La-Ga-Al compound La8GaAl2 (C2/m)
functional: r²SCAN
absorption cross section per unit volume of a small sphere in water from 400 to 700 nm: 14 μm²/μm³
absorption cross section per unit volume of a small sphere in water from 700 to 1350 nm: 4.0 μm²/μm³

Pd2InS3 (palladium indium sulfide) (P-3m1)
functional: r²SCAN
Fermi-level DOS projected onto Pd 4d orbitals (per eV per Pd atom): 0.40
Fermi-level DOS projected onto In 5s orbitals (per eV per In atom): 0.10
Fermi-level DOS projected onto In 5p orbitals (per eV per In atom): 0.30
Fermi-level DOS projected onto S 3p orbitals (per eV per S atom): 0.30

Ag-Zn-Al compound Ag2Zn4Al (R-3m)
functional: r²SCAN
reflectivity for light of wavelength 450 nm: 82 %
reflectivity for light of wavelength 550 nm: 84 %
reflectivity for light of wavelength 633 nm: 86 %
reflectivity for light of wavelength 650 nm: 87 %

Sc-Mn-Ga-Sn compound ScMn6GaSn5 (P-6m2), 119Sn Mössbauer spectrum
functional: r²SCAN
site-averaged isomer shift δIS (CaSnO3 or SnO2 reference): 1.90 mm/s

NaPuO(PO4) (C2/c)
functional: r²SCAN+U
Pu spin moment magnitude (with SOC): 3.30 Bohr magnetons
total spin moment (SOC included): 3.84 μB per formula unit

La3AsPO (P21/m)
functional: r²SCAN+rVV10
formation enthalpy: -2.23 eV per atom

La-Pt compound La2Pt7 (R-3m)
functional: r²SCAN
formation enthalpy: -0.96 eV per atom

LaTaON2 (lanthanum tantalum oxynitride) (P1)
functional: r²SCAN
effective hole mass along a direction 3° from the a axis: 1.7 m_0
hole effective mass at 2° from [011]: 1.9 m_0
hole effective mass at 2° from [01−1]: 12 m_0

C8H16N4O5 (P21)
functional: r²SCAN+rVV10
effective electron mass at 10° to the ab-plane normal: 10 m_0
electron effective mass me* along the b direction: 14 m_0
electron m* at 10° relative to the a axis: 26 m_0

Cs2AgNpI6 (cesium silver neptunium iodide) (P-3m1)
functional: r²SCAN+rVV10
formation enthalpy: -1.37 eV per atom

Sr-Ag-Au compound SrAg2Au10 (Fmmm)
functional: r²SCAN
reflectivity for light of wavelength 450 nm: 47 %
reflectivity for light of wavelength 550 nm: 66 %
reflectivity for light of wavelength 633 nm: 74 %
reflectivity for light of wavelength 650 nm: 75 %

Sc-Pt-Ga compound Sc8PtGa2 (C2/m)
functional: r²SCAN
total magnetic moment per atom: 0.00 μ_B/atom

YZr2Ti2 (P4/mbm)
functional: r²SCAN
remark: With all its spins parallel, the crystal lies 8.9 meV per spin above this order in r2SCAN, which is far less than in the model. So its spins don't follow the model, and none of these values can be relied on
mean Ti spin magnetic moment including the spin polarization it induces: 0.66 Bohr magnetons

Ra4Te3Se (Cmmm)
functional: r²SCAN+rVV10
5s orbital population per Te atom (occupied states): 1.9
occupied Te 5s band center relative to the valence band maximum: -9.16 eV
5p orbital population per Te atom (occupied states): 5.4
occupied Te 5p band center relative to the valence band maximum: -0.79 eV
4p orbital population per Se atom (occupied states): 5.5
occupied Se 4p band center relative to the valence band maximum: -0.97 eV

Cr2OSe (P21/m)
functional: r²SCAN
average volume per atom: 15.3 Å3/atom

V-Co compound VCo3 (P63/mmc)
functional: r²SCAN + SOC
magnetocrystalline anisotropy coefficient: -0.15 MJ/m³
magnetocrystalline anisotropy energy: -0.0099 meV per magnetic atom
spin magnetization μ₀M: 0.50 T

Cr3Rh4Si (chromium rhodium silicide) (I4/mmm)
functional: r²SCAN
Fermi-level DOS projected onto Cr 3d orbitals (per eV per Cr atom): 0.86
Fermi-level DOS projected onto Rh 4d orbitals (per eV per Rh atom): 0.53
Fermi-level DOS projected onto Si 3p orbitals (per eV per Si atom): 0.19

V-Fe-Ni compound V2FeNi6 (C2/m)
functional: r²SCAN
formation enthalpy: -0.11 eV per atom

CsAcTa2O7 (P4/mmm)
functional: HSE
calculated minimum direct band gap: 4.16 eV
calculated SOC-corrected band gap: 3.86 eV
calculated smallest same-k valence-to-conduction gap with SOC: 3.99 eV

La6Sb3TeSe2 (C2/m)
functional: r²SCAN+rVV10
average La Bader charge: 1.57 e
average Sb Bader charge: -1.68 e
average Te Bader charge: -1.39 e
average Se Bader charge: -1.48 e

SrCaIr2N2 (strontium calcium iridium nitride) (P-4m2)
functional: r²SCAN
CIELAB lightness L*: 72
color coordinate a*: 17
b* coordinate in CIELAB colour space: -6
chroma C*: 18

Cs2CuAl3F12 (cesium copper aluminum fluoride) (R-3m)
functional: r²SCAN
average Bader volume of Cs: 34.9 Å³
average Bader volume of Cu: 12.8 Å³
average Bader volume of Al: 3.0 Å³
average Bader volume of F: 13.7 Å³

LaCuAl4Ge2 (lanthanum copper aluminum germanide) (R-3m)
functional: r²SCAN
average imaginary part of the interband relative permittivity (800–2500 nm): 17

Lu-Ni-Sn compound LuNiSn (Pnma)
functional: r²SCAN
5s orbital population per Sn atom (occupied states): 1.3
mean energy of the filled tin 5s states measured from the Fermi level: -8.08 eV
5p orbital population per Sn atom (occupied states): 3.1
mean energy of the filled tin 5p states measured from the Fermi level: -3.00 eV